Formula  Space group  Functional  Excess of the least direct gap over the band gap by DD-r2SCANH [eV]
CuCd2InSe4  No. 121  DD-r²SCANH with spin-orbit coupling  0.00
Ti2GeO6  No. 136  DD-r²SCANH with spin-orbit coupling  0.00
B2ONH  No. 12  DD-r²SCANH  0.44
ScSiSe3  No. 148  DD-r²SCANH with spin-orbit coupling  0.11
tetragonal AISe  -  DD-r²SCANH with spin-orbit coupling  0.00
La2O2Te  I4/mmm  DD-r²SCANH with spin-orbit coupling  0.16
Ge9Se2  No. 164  DD-r²SCANH with spin-orbit coupling  0.05
alpha-mercury diiodide  -  DD-r²SCANH with spin-orbit coupling  0.00